Computed values

A neutral H interstitial defect in tetragonal ReSSe (I-4m2, no. 119) (24-atom cell, μi = μi(pure element)) was studied in GGA-PBEsol, where its formation energy equals 1.09 eV.
Within r²SCAN, tetragonal Hf4Co2CuRh (P4/mmm, no. 123) is found to have a net magnetic moment of 0.30 μB/atom.
Within LDA, AlInGa6Te4Se4 (P1) (remark: doubtful: it includes the strain energy of another functional's geometry) is found to have a formation energy of -0.38 eV/atom.
Within GGA-PBEsol, the (101) surface plane of tetragonal CaTaGe (P4/nmm, no. 129) (slab thickness = 7.2 Å) is found to have a work function of 2.54 eV.
Within HISS, the (100) surface of FrLiZnPo2 (I-4m2) (4.6 Å film) is found to have a calculated smallest direct gap of 2.228 eV.
Within GGA-PBEsol, the (001) surface plane of cubic UB12 (Fm-3m, no. 225) (slab thickness = 3.7 Å) is found to have a work function of 4.98 eV. Experimentally, UB12 (Fm-3m) has a work function of 2.89 eV (thermionic emission).
A Sn-for-Si substitution in tetragonal Zr2Si (I4/mcm, no. 140) (on 1 of 8 sublattice sites) was studied in MACE-MPA-0 (machine-learned potential), where its substitution energy equals 1.37 eV.
Within HSE, neutral interstitial C in orthorhombic MgB2C2 (Pnnm, no. 58) (60-atom cell, μi = μi(pure element)) is found to have a formation energy of 4.63 eV.
The (010) surface plane of monoclinic LuO2 (C2/m, no. 12) (slab thickness = 5.3 Å) was studied in r²SCAN, where its ionization energy equals 4.09 eV.
Within MS-PBEl, neutral interstitial Sb in trigonal SnSb11 (P3m1, no. 156) (48 atoms/cell) is found to have a density of states within about 0.4 eV of the Fermi level of 0.334 states/eV per atom.
Within r2SCAN+rVV10, a Mn-for-Cu substitution in orthorhombic CuAsSe2 (Pnma, no. 62) (6.25% Mn doping) (remark: doubtful: the moment doesn't fit the electron count, so bands are partly filled on this k-mesh) is found to have a calculated gap between filled and empty levels of 0.000 eV.
The (010) surface of TaNbNi (Fddd) (6.3 Å film) was studied in GGA-PBEsol, where its work function equals 4.35 eV.
Within GGA-PBEsol, the (001) surface of Mg5In6Ga (Immm) (13.5 Å film) is found to have a work function of 3.99 eV.
Within LDA, rhombohedral TiCoSi4 (R-3m, no. 166) (remark: doubtful: it includes the strain energy of another functional's geometry) is found to have a formation energy of -0.44 eV/atom.
F substituting for O in YCu3O4 (Pm-3n) (1 in 16) was studied in v2-sregTM, where its density of states within about 0.4 eV of the Fermi level equals 0.393 states/eV per atom.
Within GGA-PBEsol, tetragonal Nb5IrRh4 (P4/mmm, no. 123) is found to have a lowest optical phonon at the zone centre (negative if imaginary) of 51.19 cm⁻¹.